Simulation summary

r²SCAN+rVV10 predicts that VCl2·2H2O (P2_1) has a largest site-resolved magnetic moment of 2.18 μ_B, a saturation magnetic polarisation Js of 0.00 T and an energy change from FM to the most stable non-FM ordering of -142 meV per magnetic atom.
r2SCAN meta-GGA predicts that Cs2GeIF5 (P-6) has an enthalpy of formation of -2.60 eV/atom.
r2SCAN meta-GGA predicts that β-BiF3 has a total magnetic moment per atom of 0.00 Bohr magnetons per atom.
r²SCAN+rVV10 predicts that Ti2PSe2 (R-3m) has an enthalpy of formation of -1.30 eV/atom.
DFT (PBE) gives MgBeSi2N4 (I-4) a G-modulus of 123 GPa and a tensile modulus of 305 GPa.
r2SCAN meta-GGA gives K2ICl2 (I4/m) a total magnetic moment per atom of 0.00 Bohr magnetons per atom.
r2SCAN meta-GGA gives CeOF2 (P2_1/c) a bulk modulus B of 124 GPa.
HSE06 hybrid DFT predicts that Na2ThF6 (P-62m) has a V/N of 13.3 Å³ per atom.
HSE06 hybrid DFT gives Cs2BiAlO4 (Pmn21) a computed smallest valence-to-conduction band separation at the same k-point of 4.22 eV.
r²SCANh predicts that Cd3BeS4 (P-43m) has a computed energy band gap of 2.69 eV.
r2SCAN meta-GGA predicts that Na2Au3In (R-3m) has a density of 9.82 g/cm^3, an energy relative to competing phases of 15 meV/atom, an energy of cohesion of 2.85 eV/atom and a total density of states (TDOS) at EF of 0.29 per eV per atom.
HSE06 hybrid DFT gives NaAg3Bi2O6 (C2) a total magnetic moment per atom of 0.00 Bohr magnetons per atom.